Simulation summary

Formula; Symmetry; Case; Functional; Strain energy Es [meV/atom]; Mean in-plane stress σ∥ (positive = tensile) [GPa]
Ca2SrSSe2; Immm; biaxial ε∥ = -1.2%, (001) plane; DFT (LDA); 2.723; -1.475